Calculated properties

formula & symmetry & case & functional & computed widest gap near the Fermi level [eV] & computed gap between filled and empty levels [eV] \\
\hline
InGaAl₃N₅ & Imm2, #44 & neutral Ga on the In site, 50-atom host supercell & r2SCAN+D3(BJ)-ATM & 2.628 & 2.628 \\
MgI₂ & P3m1, #156 & - & rVV10 & 3.135 & 3.135 \\